Cl at the Σ9 (221)[1-10] symmetric tilt grain boundary in fcc Ir, substituting for Ir, 2.25 solute atoms per nm² / r2SCAN meta-GGA / shortest Cl-Ir distance: 2.37 Å / Bader charge of the Cl solute: -0.32 e / expansion normal to the boundary, relative to the clean one: 0.04 Å